Computed values

formula & space group & case & functional & remark & result \\
\hline
ordered In₀.₅Al₀.₅Cl₃ & - & freestanding sheet & PBEsol & - & electron affinity χ 4.00 eV \\
Nb₃Si₅C₈ & P3m1 & - & MGGAC & - & DOS within ~0.4 eV of EF 0.323 states/eV per atom \\
TiRuZn & I4mm & neutral antisite Zn on the Ru sublattice, 27-atom supercell, referenced to the pure elements & r2SCAN+SOC & doubtful: it includes the strain energy of another functional's geometry & E_f 1.68 eV \\
TaNbCu₂Al₂ & Amm2 & neutral antisite Nb on the Al sublattice (next to 2 Al, 4 Cu, 3 Nb and 3 Ta), supercell of 36 atoms & r2SCAN+SOC & doubtful: the average over energy may be far from the value at the Fermi level itself, and can even change the other way & DOS within ~0.4 eV of EF 0.617 states/eV per atom \\
Heusler GdPd₂In & - & (110)-oriented surface, 4.8 Å slab & HSE06 & - & calculated energy band gap 0.00 eV \\
FeCo₆Ga₃ & P2₁/m & - & PBEsol & - & wavenumber of the lowest-lying optical phonon at the Brillouin zone centre (negative if imaginary) 100.6 cm-1 \\
SrCaU₂O₈ & P2/m & neutral O vacancy (site 3 of 4), 24-atom supercell, referenced to the pure elements & PBEsol & - & E_f 3.09 eV \\
Pd₂In₃ & P-3m1 & Pt atom occupying a Pd lattice site, 1-in-12 replacement & PBEsol & - & DOS within ~0.4 eV of EF 0.276 states/eV per atom \\